Simulation summary

Compound & System & Method & Remark & log10(r_net / s⁻¹) per site at 150 °C, competing reactions neglected & log10(r_net / s⁻¹) per site at 250 °C, competing reactions neglected & log10(r_net / s⁻¹) per site at 350 °C, competing reactions neglected & log10(r_net / s⁻¹) per site at 450 °C, competing reactions neglected \\
\hline
methylated amorphous SiO2 (a model of SiOCH), with 2.8 Si-CH3 and 1.4 OH per nm² & reaction Si(OH)(OtBu)3 → C12H27O4Si* + H* (by O-H scission, opening one of the surface's Si-O bonds; Si(OH)(OtBu)3 = tris(tert-butoxy)(hydroxy)silane), 1.45 nm² cell, gas at 10 Pa & transition-state theory on HSE06-D3(BJ)//r2SCAN+rVV10 & r2SCAN+rVV10 missed its lab check on sticking probabilities; a lower path may exist; one patch of a glass that a learned potential made; the slab may have a lower form; with estimated vibrations & -8.4 & -7.6 & -7.1 & -6.7 \\